| Crystal | System | Functional | Remark | Result |
|---|---|---|---|---|
| a parallel bilayer of HfS2 on H-MoTe2 midway between AbA BcA and AbA CaB stacking | sites lettered from the bottom, anions in capitals, strained to a common lattice | rev-vdW-DF2 | not checked against measurements; rough, as the gap is nearly or fully closed; sensitive to the choice of valence shells | total energy minus that of the AbA BcA-stacked structure 29.77 meV per unit cell; interlayer spacing d (between the facing atomic planes) 3.321 Å |
| parallel bilayer of SnS2 on H-MoTe2 with its upper layer shifted 5/12 of the cell's long diagonal from AbA AbC stacking | sites lettered from the bottom, anions in capitals, strained to a common lattice, AbA BcA is at 1/3 | r²SCAN+rVV10 | not checked against measurements; rough, as the gap is nearly or fully closed | total energy minus that of the AbA BcA-stacked structure 12.75 meV per unit cell; interlayer spacing d (between the facing atomic planes) 3.339 Å; ΔV (top vacuum − bottom vacuum) -139.0 mV |
| parallel bilayer of PtS2 on H-MoTe2 with its upper layer shifted 1/6 of the cell's long diagonal from AbA AbC stacking | sites lettered from the bottom, anions in capitals, strained to a common lattice, AbA BcA is at 1/3 | r²SCAN+rVV10 | not checked against measurements | total energy minus that of the AbA BcA-stacked structure 68.62 meV per unit cell; interlayer spacing d (between the facing atomic planes) 3.661 Å; ΔV (top vacuum − bottom vacuum) -190.0 mV |